Simulation summary

crystal & case & theory & average distance from cerium to the coordinated carboxyl oxygen [Å] & Ce–water bond distance (avg.) [Å] & number of solute–outer water hydrogen bonds with the solute as donor & number of hydrogen bonds donated to the solute by outer-shell water molecules \\
\hline
[Ce(C$_{2}$H$_{3}$O$_{2}$)$_{3}$(H$_{2}$O)$_{4}$](aq) & tricapped trigonal prismatic, doublet, ligand bound by 5 carboxyl O; ligand, in any protonation state: acetate & B3LYP-D4/C-PCM with 12 explicit outer waters & 2.600 & 2.599 & 7 & 9 \\